DFT results

r²SCAN+rVV10 gives monolayer TiS3 on W(110) (remark: the sheet didn't stay whole) a unrelaxed work of separation of 5.80 J/m², a spacing of 1.87 Å, a work function of the contact of 4.98 eV and a change of vacuum level on adding the sheet of -0.148 eV.

r²SCAN+rVV10 with HSE06 band edges gives the rhombohedral KPrS2(0001)/tetragonal Ag4SiO4(101) heterointerface (remark: 4f levels left out) a valence offset (film less substrate) of -0.240 eV and a conduction offset (film less substrate) of 1.04 eV.

r²SCAN+rVV10 with HSE06 band edges predicts that the monoclinic YNbO4(22-1)/trigonal SrMg2As2(0001) heterointerface has a valence offset (film less substrate) of -3.72 eV and a conduction offset (film less substrate) of -0.392 eV.

r²SCAN+rVV10 predicts that a tetragonal TiAl3(001)/rhombohedral BiFeO3(11-20) junction has a shortest distance across of 1.80 Å.